Calculated properties

## OH/NH-terminated β-Si$_3$N$_4$(0001) (6.0 OH/nm², 6.0 NH/nm²), etch step (*N)2(*NH)Si(OH) + HF(g) → (*N)2(*NH)SiF + H2O(g) (HF replacing OH, with a neighbouring group of the surface as the proton's relay), 1.50 nm² cell
HSE06-D3(BJ)//r2SCAN+rVV10 with a ωB97M-V cluster correction results
remark: not checked against measurements; the surface is metastable, as it has a lower form
pre-reaction adsorption energy (negative = favorable): -0.52 eV
overall reaction energy (isolated reactants to isolated products): -0.30 eV
energy of reaction from infinitely separated reactants to surface-bound products prior to desorption: -0.79 eV
energy required to desorb the volatile reaction product: 0.49 eV

## gas-phase oxygen atom transfer reaction MoI$_4$ + N$_2$O → MoOI$_4$ + N$_2$
PW6B95-D3(BJ)//ωB97X-D3(BJ) results
remark: the same calculation in ωB97M-V missed its lab check on transition metals' reaction enthalpies
ΔH$_r$(T = 298 K): -229.6 kJ/mol

## F-terminated α-quartz SiO$_2$(0001) (9.7 F/nm²), etch step (*O)2SiF2 + CH3F(g) → (*O)SiF3 + *OCH3 (CH3F breaking the Si-O back bond), 1.44 nm² cell
r2SCAN+rVV10 results
Si-F distance at the transition state (a bond that the reaction forms): 1.71 Å
O-C distance at the transition state (a bond that the reaction forms): 2.18 Å
scissile F–C bond length in the transition structure: 2.14 Å
scissile Si–O bond length in the transition structure: 1.72 Å
TS imaginary frequency (lower bound): 437 cm⁻¹

## hexagonal In$_2$Bi (#194), r2SCAN structure
LAK + Boltzmann transport with a constant mean free path results
remark: the same calculation in r2SCAN missed its lab check; without dispersion, so weakly bound layers or chains may lie too far apart
apparent carrier density 1/(e·abs(⟨R$_H$⟩)) at 295 K: 1.52 ×10²² cm⁻³
Hall mobility per nanometre of carrier mean free path (T = 295 K): 2.95 cm²/Vs

## m-HfO$_2$, interstitial Ag (Ag$_{\mathrm{i}}$), net spin 0 μB at charge +3 and 1 μB at charge +2
DFT (r2SCAN) results
remark: this method missed its lab check
triple donor level (+3/+2) above E$_v$: 0.53 eV
triple donor level (+3/+2) below E$_c$: 4.05 eV

## Si(100)-(2×1) slab, one OH plus one H per dimer, every OH on the same row side, etch step (*Si)2(*SiH)Si(OH) + HF(g) + H2O(g) → (*Si)2(*SiH)SiF + H2O(g) + H2O(g) (HF replacing OH, with H2O as the proton's relay), 1.18 nm² cell
rev-vdW-DF2//r2SCAN+rVV10 results
remark: not checked against measurements
co-adsorption energy of both molecules before reaction (negative if bound): -1.41 eV
overall reaction energy, separated reactants to separated products: -0.33 eV
energy change from the separated reactants to the products as adsorbed, desorption not included: -1.06 eV
combined desorption energy of the two gas-phase products: 0.73 eV

## Sc,Ta-codoped polar orthorhombic HfO$_2$ (Pca2₁) with 6.25% Sc and 6.25% Ta on the cation sites, stress-free, one quasi-random Hf28Sc2Ta2O64 cell, single domain, axis 1 the long one and 3 along the polarization as counted from fluorite
DFT (PBEsol) results
remark: not checked against measurements
piezoelectric coefficient d$_{33}$: -1.9 pm/V
piezoelectric coefficient d$_{31}$: -3.0 pm/V
piezoelectric coefficient d$_{32}$: -1.8 pm/V
piezoelectric coefficient d$_{15}$: -2.8 pm/V
piezoelectric coefficient d$_{24}$: 7.7 pm/V
thin-film piezoelectric coefficient d33,f along c, substrate-clamped: -3.43 pm/V

## amorphous 2:2:1 indium-gallium-zinc oxide, O atom (bonded to 3 In and 1 Ga; 2.87 Å from the defect) at interstitial H (charge -1; as a hydroxyl; nearest metals Ga at 2.3 Å, In at 2.7 Å, Ga at 2.9 Å, In at 2.9 Å and Ga at 2.9 Å)
DFT (r2SCAN) results
remark: such values missed their lab check; a learned potential made the glass; metals trap two of the electrons, and in HSE06 such forms are almost never as stable as charge +1
C_Q (e²qQ/h) of ¹⁷O: 2.37 MHz
asymmetry parameter of the nuclear quadrupole interaction: 0.22

## interstitial H$_2$ molecule in a-InGaZnO of composition In:Ga:Zn = 5:1:3, mean over sites beside voids, Fermi level at the conduction band minimum, against H2 gas
HISS results
remark: a learned potential made the glass; not checked against measurements
defect formation energy (DFE) for q = 0, H$_2$ in molecular form: 0.26 eV

## subsurface H migration toward the (111) surface of Rh, the most weakly bound atom of an adsorbed layer of 10.6 H atoms/nm² (6 per cell), with the others left on the surface, from its most stable site up to 2.15 Å deep to that on the surface, no tunneling
rev-vdW-DF2 + harmonic transition-state theory results
remark: not checked against measurements
log₁₀ k (T = 200 °C, k in s⁻¹): 10.8
log₁₀ k (T = 300 °C, k in s⁻¹): 11.2
log₁₀ k (T = 400 °C, k in s⁻¹): 11.4

## gas-phase reaction Al(SiCl3)Cl2 → AlCl2 + SiCl3
PBE0-D3(BJ) results
remark: not checked against measurements
bond dissociation energy at 298 K (as an enthalpy): 278.5 kJ/mol
entropy of reaction at 298 K and 1 bar: 159 J/(mol K)

## bare Ru(0001), reaction RuO4 → RuO4* (between the inhibitors) at a full inhibitor layer of butylphosphonic acid (bound by BuPO3H2 → PC4H10O3* + ½ H2; 5.7 per nm²), less one molecule per cell,, 1.57 nm² cell
optB88-vdW//r2SCAN+rVV10 results
remark: not checked against measurements; other bonds change too; the adsorbed precursor is ionized, so this holds only at about one per cell; the reference layer relaxed to a lower form; the top may be a constrained point on the way into the layer
activation energy E$_a$ referenced to the adsorbed state: 0.17 eV

## hydroxyl-terminated wurtzite ZnO(0001) with bridging OH at a surface density of 5.6 nm⁻², C atom (in C6H6N; bonded to N and 2 C) of the adsorbed product of the step OH* + aniline → NHPh* + H2O, coverage 0.92 per nm²
HSE06 ΔSCF on r2SCAN+rVV10 geometries results
remark: the slab has an unscreened polarization field; the slab's own field lowers the top's lines by roughly 0.2 eV against the substrate's; the product may have lower forms
C 1s core-level binding energy (CLBE, from the surface's pre-adsorption vacuum level, aligned to one measured peak): 288.95 eV

## OSG (SiCOH) with two methyl groups per three Si atoms (modeled as Si$_{27}$C$_{18}$O$_{45}$H$_{54}$), reaction Si-O + HBr → Si-Br + H-O of one molecule with one Si-O bond, at one 1.65 Å bond picked for a low transition state, with the attacked Si bonded to 3 O and 1 C, and the leaving O to 2 Si at an angle of 127° to the bond
r2SCAN+rVV10 results
remark: barely checked against measurements; the glass is a bond-switching model; probably about 0.2 eV too low, to judge by coupled cluster on molecules
TS energy (relative to the isolated molecule and bare glass): 0.72 eV
energy barrier relative to the most stable pre-reaction complex at the bond: 0.87 eV

## TaN (P-6m2), interstitial Ti
PBEsol on r2SCAN geometries results
remark: not checked against measurements
heat of solution of Ti from bulk titanium: 10.81 eV

## B1 MgO, Tc atom occupying a Mg lattice site (Tc$_{\mathrm{Mg}}$), in its lowest form at each charge
DD-r2SCAN results
remark: not checked against measurements
relaxation volume ΔV$_{rel}$ of the 0 charge state: 3.4 Å3